Simulation summary

| crystal | symmetry | system | method | result |
|---|---|---|---|---|
| V₂GeC MAX phase | - | after r2SCAN structural relaxation | DFT-PBEsol | product of bulk resistivity and electron mean free path for current along a, with constant mean free path 10.1 ×10⁻¹⁶ Ω m²; ρ₀λ product along c (constant mean free path approximation) 11.4 ×10⁻¹⁶ Ω m²; resistivity scaling figure of merit ρλ (constant-λ approximation, from orientation-averaged σ) 10.5 ×10⁻¹⁶ Ω m² |
| YNi4B | P6/mmm | r2SCAN structure | DFT-r2SCAN | product of bulk resistivity and electron mean free path for current along a, with constant mean free path 24.6 ×10⁻¹⁶ Ω m²; ρ₀λ product along c (constant mean free path approximation) 9.27 ×10⁻¹⁶ Ω m²; resistivity scaling figure of merit ρλ (constant-λ approximation, from orientation-averaged σ) 15.9 ×10⁻¹⁶ Ω m² |
| MgAl₂ | I4₁/amd | after r2SCAN structural relaxation | LAK | product of bulk resistivity and electron mean free path for current along a, with constant mean free path 7.38 ×10⁻¹⁶ Ω m²; ρ₀λ product along c (constant mean free path approximation) 8.67 ×10⁻¹⁶ Ω m²; resistivity scaling figure of merit ρλ (constant-λ approximation, from orientation-averaged σ) 7.76 ×10⁻¹⁶ Ω m² |
| BaNi2Si2 | Cmcm | r2SCAN structure, axes b < a < c | LAK | product of bulk resistivity and electron mean free path for current along a, with constant mean free path 28.0 ×10⁻¹⁶ Ω m²; ρ₀λ product along b (constant mean free path approximation) 24.1 ×10⁻¹⁶ Ω m²; ρ₀λ product along c (constant mean free path approximation) 23.8 ×10⁻¹⁶ Ω m²; resistivity scaling figure of merit ρλ (constant-λ approximation, from orientation-averaged σ) 25.2 ×10⁻¹⁶ Ω m² |
| Mo5As4 | I4/m | r2SCAN structure | r2SCAN + SOC | product of bulk resistivity and electron mean free path for current along a, with constant mean free path 38.7 ×10⁻¹⁶ Ω m²; ρ₀λ product along c (constant mean free path approximation) 9.47 ×10⁻¹⁶ Ω m²; resistivity scaling figure of merit ρλ (constant-λ approximation, from orientation-averaged σ) 19.1 ×10⁻¹⁶ Ω m² |
| Hf₉Ni₁₁ | I4/m | after r2SCAN structural relaxation | r2SCAN + SOC | product of bulk resistivity and electron mean free path for current along a, with constant mean free path 27.0 ×10⁻¹⁶ Ω m²; ρ₀λ product along c (constant mean free path approximation) 26.1 ×10⁻¹⁶ Ω m²; resistivity scaling figure of merit ρλ (constant-λ approximation, from orientation-averaged σ) 26.7 ×10⁻¹⁶ Ω m² |
| TlCu₂Te₂ | I4/mmm | after r2SCAN structural relaxation | DFT-HSE06 | product of bulk resistivity and electron mean free path for current along a, with constant mean free path 18.4 ×10⁻¹⁶ Ω m²; ρ₀λ product along c (constant mean free path approximation) 102 ×10⁻¹⁶ Ω m²; resistivity scaling figure of merit ρλ (constant-λ approximation, from orientation-averaged σ) 25.4 ×10⁻¹⁶ Ω m² |
| Lu3Ni6Si2 | Im-3m | r2SCAN structure | DFT-r2SCAN | resistivity–mean free path product, constant-λ approximation 50.8 ×10⁻¹⁶ Ω m² |